Calculated properties

With GGA-PBEsol, we obtain for Ba4SrZn5 (P4/mmm) a formation energy of -0.13 eV/atom. With HSE, we obtain for a neutral selenium-site vacancy (site 2 of 3) in Mg2Zn4S3Se3 (Pm) (24-atom simulation cell) a calculated widest gap near the Fermi level of 2.217 eV and a calculated gap between filled and empty levels of 2.217 eV. With HSE, we obtain for In8Bi4SeS3 (C222) a density of states within about 0.4 eV of the Fermi level of 0.266 states/eV per atom. With LDA+U, we obtain for the (110) surface of VGeO4 (I41md) (6.6 Å film) (remark: doubtful: it includes the strain energy of another functional's geometry) a surface energy of 1.59 J/m2. With HSE, we obtain for a neutral palladium-site vacancy (site 5 of 5) in ScPd14Zn (P4/mmm) (32-atom simulation cell) a density of states within about 0.4 eV of the Fermi level of 0.673 states/eV per atom. With PBEsol+SOC, we obtain for substitutional bismuth on the manganese site in Ca2MnO3 (P-3m1) (substituted fraction x = 1/4) (remark: doubtful: the moment doesn't fit the electron count, so bands are partly filled on this k-mesh) a net spin moment of the cell of 14.89 μB, a largest spin moment on one atom of 4.400 μB and a largest orbital moment on one atom, in size of 0.006 μB. Calculations on Ca3Ir2B(100) (C2/c) (9.0 Å thick film) with MVS yield a density of states within about 0.2 eV of the Fermi level of 0.523 states/eV per atom. Calculations on a neutral Si vacancy (site 2 of 2) in SnSi2Ge3 (P-4m2) (24-atom cell, from the pure elements) with BLYP (remark: doubtful: it includes the strain energy of another functional's geometry) yield a formation energy of 0.53 eV. Calculations on the (100) surface of MgPtPd4 (Cmmm) (5.9 Å film) with HISS (remark: doubtful: it includes the strain energy of another functional's geometry) yield a surface energy of 1.55 J/m2. With HSE, we obtain for Ge2Mg2S3Te (Cm) a calculated band gap of 1.33 eV. With PET-OMat-S (machine-learned potential), we obtain for Pb4SnS4Se(010) (Cm) (4.2 Å thick film) a surface energy of 0.15 J/m2. With r²SCAN, we obtain for the (001) surface of GaVO4 (C2/m) (6.2 Å film) a surface energy of 0.43 J/m2. With SCAN+rVV10, we obtain for Zn3Cd5S8 (Pm) a hole mass (harmonic mean over directions) of 0.431 m_e. With MS-PBEl, we obtain for a neutral Ru vacancy in NaSr2RuO6 (P21/c) (40-atom cell) a net spin moment of the cell of 4 μB and a largest spin moment on one atom of 0.691 μB. With HSE, we obtain for a neutral scandium-site vacancy (site 1 of 4) in Sc5In2AlN8 (C222) (48-atom simulation cell) (remark: doubtful: the run may have ended in a false, metastable or unconverged electronic or spin state) a calculated widest gap near the Fermi level of 2.352 eV, a calculated gap between filled and empty levels of 0.000 eV, a net spin moment of the cell of 0.250 μB and a largest spin moment on one atom of 0.128 μB. With r²SCAN, we obtain for Pt2Pd3Cu(110) (P4/mmm) (7.8 Å thick film) a work function of 5.20 eV. Calculations on CsNa2H2F(010) (Immm) (11.5 Å thick film) with MS1 yield an ionization potential of 4.15 eV. With PBEsol+DMFT, we obtain for MnFePt2Ni12 (P4/mmm) a largest lasting moment of a d shell in the paramagnet of 3.561 μB and a largest instantaneous moment of a d shell of 3.718 μB. Calculations on neutral interstitial lithium in MgLu2TiO6 (P2_1/c) (40-atom simulation cell) with GGA-PBEsol yield a net spin moment of the cell of 1 μB and a largest spin moment on one atom of 0.216 μB. With HSE12s, we obtain for a neutral hafnium-on-aluminum antisite (12-fold site) in HfCoAl5 (P4/mmm) (28-atom simulation cell) a density of states within about 0.4 eV of the Fermi level of 0.292 states/eV per atom. Calculations on In5AlAs3Sb3 (Amm2) with SevenNet-l3i5 (machine-learned potential) yield a volume of 26.4 Å³/atom. With r2SCAN+D3(BJ)-ATM, we obtain for substitutional tin on the zinc site in Sc4Ru2ZnGa (R-3m) (substituted fraction x = 1/4) a substitution energy of -0.26 eV. With GGA-PBEsol, we obtain for Pb substituting for Sn in a sheet of SnPt2Se6 (1 in 4) an ionization potential of 5.80 eV. Calculations on SrPt2ZnGe(100) (I-4m2) (4.3 Å thick film) with HSE yield a calculated band gap of 0.00 eV.